Within r2SCAN+rVV10, Ta(NMe2)5 adsorbed on fluorinated bixbyite Y2O3(111), with 3.1 bridging F per nm² (coverage 0.52 per nm², intact) is found to have a shortest N_ads–Y_surf bond distance of 2.63 Å, a shortest Ta_ads–F_surf bond distance of 2.27 Å, a maximum adsorption-induced Ta–N bond length change of 0.226 Å, a maximum adsorption-induced C–N bond length change of 0.023 Å and a maximum adsorption-induced C–H bond length change of 0.010 Å.